Calculated properties

DFT (r2SCAN) gives an atomically thin sheet of germanium monoxide an average nearest-neighbor distance of 2.064 Å, a thickness t measured between outermost atomic centres of 2.112 Å, a lattice constant a of 3.546 Å and a mean distance between the germanium site and the 4 closest atoms of 2.064 Å.
DFT (PBEsol) gives Ta5CrC3Si3 (space group Cm, #8) a calculated density of 11.41 g/cm3, an average nearest-neighbor distance of 2.225 Å, a lattice constant a of 17.30 Å, a b lattice parameter of 3.107 Å, a c of 5.843 Å and an interaxial angle β in the conventional cell of 93.61 °.